First-principles data

## hexagonal SeSr3Te2 [No. 187]
PET-OMat-S (machine-learned potential) results
frequency of the lowest Γ-point optical mode (negative values denote imaginary frequencies): 47.92 cm⁻¹

## trigonal indium scandium nitride In5ScN6 [No. 157]
r2SCAN+D3(BJ)-ATM results
frequency of the lowest Γ-point optical mode (negative values denote imaginary frequencies): 92.85 cm⁻¹

## hexagonal tungsten molybdenum sulfide WMo3S8 [No. 187], (0001)-plane biaxial strain: +2%
PBE+D3(BJ) results
frequency of the lowest Γ-point optical mode (negative values denote imaginary frequencies): 21.36 cm⁻¹
average high-frequency dielectric constant: 12.81
isotropically averaged refractive index n(λ → ∞): 3.579

## trigonal HgSeTe2Zn2 [No. 156], -3.6% (0001) biaxial strain, out-of-plane dimension fixed
PET-OMat-S (machine-learned potential) results
frequency of the lowest Γ-point optical mode (negative values denote imaginary frequencies): 17.01 cm⁻¹

## InGa3As3Sb [Amm2], +1.5% shear strain between [010] and [100]
SevenNet-0 (machine-learned potential) results
frequency of the lowest Γ-point optical mode (negative values denote imaginary frequencies): 49.70 cm⁻¹

## trigonal gallium aluminum arsenide Ga2AlAs3 [No. 156], (0001)-plane biaxial strain: -1.5%
DFT (PBEsol) results
frequency of the lowest Γ-point optical mode (negative values denote imaginary frequencies): 53.21 cm⁻¹

## PtS2 [P-3m1], +3% uniaxial strain along [1-100], other dimensions held
MACE-MPA-0+D3(BJ) (machine-learned potential) results
remark: doubtful: it relaxed to a cell whose proportions differ from the given one's by over 8%
frequency of the lowest Γ-point optical mode (negative values denote imaginary frequencies): 273.2 cm⁻¹

## orthorhombic germanium disulfide [No. 72], lattice parameters set to SiS2 values
r2SCAN+D3(BJ) results
frequency of the lowest Γ-point optical mode (negative values denote imaginary frequencies): 93.10 cm⁻¹